Task: estimate the DFT (PBEsol) result for Ag$_2$CuSn$_2$ (space group C2/m).
Answer: mass density 9.057 g/cm^3, nearest-neighbor distance averaged over all atoms 2.756 Å, lattice parameter a 9.391 Å, b 4.108 Å, unit-cell parameter c 6.401 Å and cell angle beta (conventional cell) 129.9 °